Simulation summary

Compound  Space group  Case  Theory  Sb-In bond length (4 nearest In atoms) [Å]
zinc blende InAs  F-43m  Sb on the As site (SbAs), charge-neutral  DFT (PBEsol)  2.78